Computed values

Calculations on tetragonal PtAl4Ge in P4/mmm with PET-OMat-S (machine-learned potential) yield a shear modulus (Hill average) of 26.66 GPa, a Young's modulus (Hill average) of 72.50 GPa, an elastic constant C11 of 134.4 GPa, an elastic constant C12 of 73.72 GPa, an elastic constant C13 of 74.96 GPa and an elastic constant C33 of 86.50 GPa. Calculations on orthorhombic KAgO2 in Pmmm (-3% equibiaxial strain in (001), other strain components zero) with TASK yield a mean electron mass of 0.96 m_e. Calculations on tetragonal BaCaMnO4 in I4mm (uniaxial [001] strain of +1.5%) with DFT-HSE06 yield a calculated band gap of 2.2 eV. With DFT-PBEsol, we obtain for monoclinic CaTiP2O8 in C2/m a volume of 12 Å³/atom.